compound; symmetry; method; remark; result
Fe3Ir4Si; I4/mmm; DFT-PBEsol; not the ground state; "D(E) averaged from about 0.2 eV below to about 0.2 eV above EF 1.104 states/eV per atom; spin polarization around the Fermi energy -29.79 %; isotropic shear modulus μ (Hill approximation) 107.7 GPa; aggregate Young's modulus Y (VRH) 281.9 GPa; C11 338.0 GPa; C12 145.3 GPa"
ordered In0.2Ga0.8P0.2Sb0.8; I-4; PBEsol+SOC; -; calculated band gap Eg 0.00 eV